Calculated properties

Task: estimate the DFT-r2SCAN result for the (101̄1)[12̄10] STGB in hcp Re.
Answer: shortest Re–Re interatomic distance 2.60 Å